DFT results

| Formula | Case | Functional | Remark | Stable defect charge at E_F − E_V = 0, with E_V that of a-InGa3Zn2O8 [e] | Stable defect charge for the Fermi level at the bottom of the conduction band of amorphous InGa3Zn2O8 [e] |
|---|---|---|---|---|---|
| nitrogen on the oxygen site near the interface of a-Al2O3 on a-InGa3Zn2O8 | a-InGa3Zn2O8 side, 2.5 Å from interface 1, local coordination 2 Ga + 2 Zn | r2SCAN meta-GGA | one site in one model; shallow levels aren't counted; includes a wider rearrangement of the stack; a more oxidized form may be more stable | 5 | -1 |
| nitrogen on the oxygen site near the interface of a-HfO2 on a-InGa3Zn2O8 | within non-crystalline InGa3Zn2O8, 2.3 Å from interface no. 1 | HSE06 hybrid DFT | one site in one model; shallow levels aren't counted; includes a wider rearrangement of the stack; a more oxidized form may be more stable; its depth differs with its charge | 5 | -1 |